{"compound": "Ni2B", "space_group": "Pnma", "system": "(001) surface, 12.5 Å film", "method": "r2SCAN+rVV10", "surface energy [J/m2]": 2.7}
{"compound": "Ni2ZrGe2", "space_group": "P4/nmm", "system": "substitutional Ga on the Ge site (Ga_Ge) (5-fold site), 1 out of 16", "method": "PBEsol", "density of states within about 0.4 eV of the Fermi level [states/eV per atom]": 0.544}
{"compound": "Ni3AgSn3", "space_group": "Cm", "system": "(010) facet, 8.2 Å slab", "method": "r2SCAN", "mean distance to the nearest neighbour [Å]": 2.525, "distance between the film's outermost nuclei [Å]": 6.333, "shortest distance between two atoms [Å]": 2.407}
{"compound": "HgZnSeTe", "space_group": "Pmn21", "system": "(100) surface, 6.4 Å film", "method": "PBEsol", "computed smallest direct gap [eV]": 1.226}